DFT results

Formula; Space group; Case; Functional; Remark; Cell spin magnetic moment [μ_B]; Maximum local spin moment [μ_B]
NaGaAs; C2/m, No. 12; neutral gallium vacancy (V_Ga), 36-atom cell; r2SCAN+D3(BJ); doubtful; 0.500; 0.101
Ti₄CrCN₄; R-3m, No. 166; neutral antisite nitrogen on the carbon sublattice (N_C), 40-atom cell; HISS; -; 6.93; 2.535